Calculated properties

Formula	Symmetry	System	Theory	Electronic DOS in a window of about ±0.4 eV centered on the Fermi energy [states/eV per atom]
tungsten hemiboride	I4/mcm	substitutional P on the B site, 1 in 8	r2SCAN	0.518
Ge4SiC	I-4m2	neutral Si self-interstitial, 30-atom cell	HSE06	0.015
La2Ir4RhGe3	P-4m2	neutral vacant La site, 30-atom cell	PBEsol	0.599
YRu6P4	P-6m2	neutral vacant P site (9-fold site), 33-atom cell	HSE12s	0.459
Ba2CaBiO6	R-3	Cd substituting for Ca, 1 in 4	HSE06	0.606
Sn4As3S	Cmmm	neutral Sn-on-As antisite (site 1 of 2), 32-atom cell	r2SCAN	0.396
Mo2P3	P-6m2	substitutional Te on the P site (6-fold site), 1 in 21	r²SCAN-L	0.293
La2Rh4AgAs3	C222	Pd substituting for Rh (site 2 of 3), 1 in 12	PBEsol	0.584
BaNiSi2	P21/m	-	HSE06	0.417
Zr3PdCu2Al3	P31m	-	OFR2	0.550
molybdenum mononitride	P63/mmc	neutral vacant Mo site (site 2 of 2), 32-atom cell	MS2	0.382
Ca2Au4AgGa3	P-4m2	-	LDA	0.410